DFT results

Formula; Space group; Case; Theory; Remark; Quadrupole coupling eQVzz/h of ¹⁷O [MHz]
α-quartz SiO2; P3_221, No. 154; Ir_Si, charge -3, spin 1, about C1 symmetry, nucleus: O with 1 Si at 1.69 Å and 1 Ir at 1.91 Å, part of the defect, 1.91 Å from the atom with the most spin; DD-PBE0 on HSE06 geometries; "the ground state is unsure; the sign means little, as η is near 1"; -6.88
monoclinic HfO2; -; Mn_Hf, charge -2, spin 5/2, about C1 symmetry, nucleus: O with 2 Hf at 1.98 to 1.99 Å and 1 Mn at 2.24 Å, 2.24 Å from the atom with the most spin; r²SCAN on HSE06 geometries; the sign means little, as η is near 1; 0.61